Calculated properties

We ran LAK on r2SCAN geometries on a Zn atom (bonded to 5 O; 3.29 Å from the defect) at an O vacancy holding one H (charge -1; as H on metal; the missing O was bonded to 2 Ga and 1 Zn; nearest metals Zn at 1.4 Å, Ga at 1.4 Å, Ga at 2.0 Å, Zn at 3.4 Å and Zn at 3.7 Å) in amorphous InGaZnO<sub>4</sub> quenched at 3 K/ps (remark: such values missed their lab check; a learned potential made the glass; it may ionize in a larger cell; metals trap two of the electrons, and in HSE06 such forms are almost never as stable as charge +1) and found that its ⁶⁷Zn NMR quadrupolar coupling parameter C_Q is -33.1 MHz.